First-principles data

r2SCAN gives the Ga–Cd complex (Ga_i–Cd_Ga) in GaN (defect charge of +2) (remark: such values missed their lab check, which had only other elements) a Ga 2p binding energy shift relative to defect-free bulk in the initial-state approximation (single atom 1.1 Å from the defect centre) of 1.94 eV, an initial-state Ga 2p core-level shift (CLS) in binding energy vs. pristine bulk, mean over 2 atoms 3.0 Å from the defect centre of 1.33 eV, an initial-state Ga 2p core-level shift (CLS) in binding energy vs. pristine bulk, mean over 2 atoms 3.2 Å from the defect centre of 1.10 eV, an initial-state Ga 2p core-level shift (CLS) in binding energy vs. pristine bulk, mean over 2 atoms 3.4 Å from the defect centre of 0.84 eV and a Ga 2p binding energy shift relative to defect-free bulk in the initial-state approximation (single atom 3.6 Å from the defect centre) of 1.10 eV.